Calculated properties

With PBE0-D3(BJ)/SMD//B3LYP-D4 with 12 explicit outer waters, we obtain for the aqueous reduction reaction [AsO3(C6H5O2)]²⁻ + 2 H⁺ + 2 e⁻ ⟶ [AsO(C6H4O2)(OH)]²⁻ + H2O (ligand, in any protonation state: catecholate) (remark: the method's mean absolute error on like measurements is 0.19 V) a standard reduction potential vs. SHE of 0.36 V.
Calculations on the aqueous half-reaction [Cu(H2PO2)(H2O)5]⁺ + e⁻ ⇌ [Cu(H2PO2)(H2O)2] + 3 H2O (ligand, in any protonation state: hypophosphite) with r²SCAN-D4/SMD//B3LYP-D4 with no outer waters and a literature proton hydration energy (remark: the same calculation in ωB97M-V/SMD missed its lab check; the method's mean absolute error on like measurements is 0.26 V) yield a standard reduction potential vs. SHE of 0.20 V.
With PBE0-D3(BJ)/SMD//B3LYP-D4 with 12 explicit outer waters, we obtain for the aqueous half-reaction [Ce(C5H7O2)(H2O)6]³⁺ + e⁻ → [Ce(C5H7O2)(H2O)6]²⁺ (ligand, in any protonation state: acetylacetonate) (remark: the method's mean absolute error on like measurements is 0.19 V) a standard reduction potential vs. SHE of 1.71 V.
Calculations on the aqueous half-reaction [TeOF3(OH)2]⁻ + 2 H⁺ + 2 e⁻ ⇌ [TeF3(OH)2]⁻ + H2O with ωB97M-V/C-PCM//B3LYP-D4 with no outer waters (remark: the same calculation in ωB97M-V/SMD missed its lab check) yield a standard reduction potential vs. SHE of 1.17 V.
With LC-ωPBE-D3(BJ)/SMD//B3LYP-D4 with no outer waters, we obtain for the redox couple [VOF(OH)(H2O)3] + H⁺ + e⁻ ⇌ [VF(OH)2(H2O)3] (aq) (remark: the same calculation in ωB97M-V/SMD missed its lab check; the method's mean absolute error on like measurements is 0.44 V) a standard reduction potential vs. SHE of 0.53 V.
With ωB97M-V/C-PCM//B3LYP-D4 with no outer waters and a literature proton hydration energy, we obtain for the aqueous [WO2F2(OH)2]²⁻/³⁻ couple (remark: the same calculation in ωB97M-V/SMD missed its lab check) a standard reduction potential vs. SHE of -2.54 V.
With ωB97M-V/SMD//B3LYP-D4 with no outer waters and a literature proton hydration energy, we obtain for the one-electron reductive loss of 3 H2O from aqueous [Cu(C2H6O2)(H2O)5]²⁺ giving [Cu(C2H6O2)(H2O)2]⁺ (ligand, in any protonation state: ethylene glycol) (remark: this method missed its lab check; the method's mean absolute error on like measurements is 0.49 V) a standard reduction potential vs. SHE of 0.67 V.
Calculations on the aqueous half-reaction [GeF(OH)5]²⁻ + 2 H⁺ + 2 e⁻ → [GeOF(OH)]²⁻ + 3 H2O with DLPNO-CCSD(T)/CBS//B3LYP-D4 plus ωB97M-V/SMD solvation with no outer waters (remark: the same calculation in ωB97M-V/SMD missed its lab check; the method's mean absolute error on like measurements is 0.29 V) yield a standard reduction potential vs. SHE of -0.23 V.
With ωB97M-V/SMD//B3LYP-D4 with no outer waters, we obtain for the aqueous half-reaction [VO3F]²⁻ + H2O + H⁺ + e⁻ ⇌ [VOF(OH)3]²⁻ (remark: this method missed its lab check; the method's mean absolute error on like measurements is 0.49 V) a standard reduction potential vs. SHE of 0.52 V.
With ωB97M-V/C-PCM//B3LYP-D4 with no outer waters, we obtain for the aqueous half-reaction [VO2F(OH)]⁻ + H2O + H⁺ + e⁻ → [VOF(OH)2(H2O)]⁻ (remark: the same calculation in ωB97M-V/SMD missed its lab check) a standard reduction potential vs. SHE of 0.39 V.
With LC-ωPBE-D3(BJ)/SMD//B3LYP-D4 with no outer waters, we obtain for the aqueous reduction reaction [SbOF3(OH)2]²⁻ + 2 H⁺ + 2 e⁻ ⟶ [SbF3(OH)2]²⁻ + H2O (remark: the same calculation in ωB97M-V/SMD missed its lab check; the method's mean absolute error on like measurements is 0.44 V) a standard reduction potential vs. SHE of 0.44 V.
Calculations on the aqueous half-reaction [TiOCl(H2O)4]⁺ + e⁻ ⇌ [TiCl(OH)2(H2O)3] with LC-ωPBE-D3(BJ)/SMD//B3LYP-D4 with no outer waters and a literature proton hydration energy (remark: the same calculation in ωB97M-V/SMD missed its lab check; the method's mean absolute error on like measurements is 0.44 V) yield a standard reduction potential vs. SHE of -0.12 V.